Simulation summary

PBEsol+DMFT at 600 K with a fixed double counting, paramagnetic run on Fe2VSi (space group Fm-3m, #225), double counting: fixed, kelvin: 600 finished: energy gap from paramagnetic DMFT = 0.0 eV, DMFT mass enhancement = 1.9, γ per formula unit (DMFT) = 24.1 mJ/(mol K²), largest screened local moment along one axis from paramagnetic DMFT = 0.6 μ_B, largest DMFT instantaneous on-site magnetic moment (z component) = 1.76 μ_B
PBEsol+DMFT at 600 K, paramagnetic run on Sr3CoO4 (space group C2/c, #15), double counting: following, kelvin: 600 finished: energy gap from paramagnetic DMFT = 2.8 eV, largest screened local moment along one axis from paramagnetic DMFT = 2.9 μ_B, largest DMFT instantaneous on-site magnetic moment (z component) = 2.90 μ_B
PBEsol+DMFT at 600 K with a fixed double counting, paramagnetic run on TaCrP (space group Pnma, #62), double counting: fixed, kelvin: 600 finished: energy gap from paramagnetic DMFT = 0.0 eV, DMFT mass enhancement = 2.0, γ per formula unit (DMFT) = 19.5 mJ/(mol K²), largest screened local moment along one axis from paramagnetic DMFT = 1.0 μ_B, largest DMFT instantaneous on-site magnetic moment (z component) = 2.16 μ_B
PBEsol+DMFT at 600 K, paramagnetic run on Ba4CoO5 (space group P4/nmm, #129), double counting: following, kelvin: 600 finished: energy gap from paramagnetic DMFT = 2.4 eV, largest screened local moment along one axis from paramagnetic DMFT = 2.9 μ_B, largest DMFT instantaneous on-site magnetic moment (z component) = 2.90 μ_B